Simulation summary

tetragonal Al1 P2 Sb1 in P-4m2 / MS2 / volume 24.5 Å³ per atom
rhombohedral Al1 In1 O3 in R32, uniaxial strain ε = +0.75% along [0001] / optB88-vdW / volume 11.0 Å³ per atom